Q: What does r2SCAN+rVV10 give for the reaction HfCp2Me2 → C12H15Hf* + H* (by C-H scission; HfCp2Me2 = bis(cyclopentadienyl)dimethylhafnium) at a full inhibitor layer of (dimethylamino)trimethylsilane (bound by SiMe3(NMe2) → SiC5H14N* + ½ H2; 1.9 per nm²) on Ru(0001) (clean surface) (slab cell with a surface area of 1.57 nm²) (remark: the inhibitors move aside, over an unknown barrier)?
A: The Bader charge on the reacting Ru atom in the transition state is 0.06 e, the Bader charge on the reacting C atom in the transition state is -0.28 e and the Bader charge on the reacting H atom in the transition state is -0.01 e.